According to r2SCAN+rVV10, monoclinic C8H6Br2O2 (P2_1/c) has an enthalpy of formation of -0.23 eV per atom.
According to r2SCAN meta-GGA, rhombohedral LiSbS2 (R-3) has an enthalpy of formation of -0.77 eV per atom.
According to r2SCAN+U, orthorhombic Ba2CuF6 (Cmce) has an enthalpy of formation of -3.46 eV per atom.
According to r2SCAN+U, monoclinic CuCr2O5 (C2/c) has an enthalpy of formation of -1.65 eV per atom.
At the r2SCAN meta-GGA level, monoclinic LiBiW2O8 (P2/c) shows an enthalpy of formation of -2.17 eV per atom.
At the r2SCAN meta-GGA level, hexagonal Mg2Pd3In3 (P6_3/mcm) shows an enthalpy of formation of -0.55 eV per atom.
According to r2SCAN meta-GGA, trigonal Lu2CoGa3 (P-3m1) has an enthalpy of formation of -0.58 eV per atom.
According to r2SCAN+U, monoclinic CrTi2(PO4)3 (C2/c) has an enthalpy of formation of -2.70 eV per atom.
According to r2SCAN meta-GGA, monoclinic Ca3Y2TaN6 (C2/m) has an enthalpy of formation of -1.47 eV per atom.
At the r2SCAN meta-GGA level, SrLaIr2Ga2 (P-3m1) shows an enthalpy of formation of -0.71 eV per atom.
According to r2SCAN meta-GGA, monoclinic Ca2Pt2Si (C2/c) has an enthalpy of formation of -1.08 eV per atom.
At the r2SCAN+rVV10 level, orthorhombic LaY2Se3 (Immm) shows an enthalpy of formation of -2.11 eV per atom.